DFT results

KBeSbSe3 in P21/m by r2SCAN+rVV10 → nearest neighbours (Be–Se) 2.25 Å, nearest neighbours (Sb–Se) 2.59 Å, nearest neighbours (K–Se) 3.29 Å
ordered Hf0.5Zr0.5Al in P4/mmm by DFT-r2SCAN → resistivity times mean free path along worst axis 12.0 ×10⁻¹⁶ Ω m²
WFe4Pt in F-43m by DFT-r2SCAN → sizes of spin moments (with spin-orbit coupling, W) 0.98 μB, sizes of spin moments (with spin-orbit coupling, Fe) 2.55 μB, net spin moment (with spin-orbit coupling) 8.79 μB per formula unit
CaAu2In5 in Immm by DFT-r2SCAN → states at Fermi level with spin-orbit coupling 0.31 per eV per atom
BaPtZn2Ga in Imm2 by DFT-r2SCAN → mean Bader charge (Ba) 1.27 e, mean Bader charge (Pt) -1.29 e, mean Bader charge (Zn) -0.03 e, mean Bader charge (Ga) 0.09 e
La4AlGe3 in Pmm2 by DFT-r2SCAN → electrons per atom (filled shells, La 5d) 2.1, band centre from the Fermi level (filled shells, La 5d) -1.66 eV, electrons per atom (filled shells, La 4f) 0.1, band centre from the Fermi level (filled shells, La 4f) -1.45 eV, electrons per atom (filled shells, Al 3p) 2.1, band centre from the Fermi level (filled shells, Al 3p) -1.83 eV
Ba2NiIn in Cm by r2SCAN+rVV10 → net magnetic moment 0.0 μB per atom
ScMg4 in I4/m by DFT-r2SCAN → states at the Fermi level 0.65 per eV per atom